Simulation summary

Within ωB97M-V//ωB97X-D3(BJ), dissociative electron capture by gaseous HfClBr3 to give HfClBr2⁻ and atomic bromine (remark: not checked against measurements) is found to have a thermochemical threshold energy at 0 K of 3.07 eV.
Within B2GP-PLYP-D3(BJ)//ωB97X-D3(BJ), the gas-phase ion-pair formation e⁻ + BiCl → Bi⁺ + Cl⁻ + e⁻ (remark: not checked against measurements; an atom's spin-orbit lowering may be too small) is found to have a thermochemical threshold energy at 0 K of 6.78 eV.
the gas-phase ion-pair formation e⁻ + PtF → Pt⁺ + F⁻ + e⁻ was studied in B2GP-PLYP-D3(BJ)//ωB97X-D3(BJ) (remark: not checked against measurements; includes a large, rough spin-orbit shift), where its thermochemical threshold energy at 0 K equals 8.99 eV.
Within ωB97M-V//ωB97X-D3(BJ), the gas-phase dissociative electron attachment e⁻ + Cu(acac)(CNMe) → Cu(acac)⁻ + CNMe (CNMe: methyl isocyanide, acac: acetylacetonato) (remark: not checked against measurements) is found to have a thermochemical threshold energy at 0 K of 1.37 eV.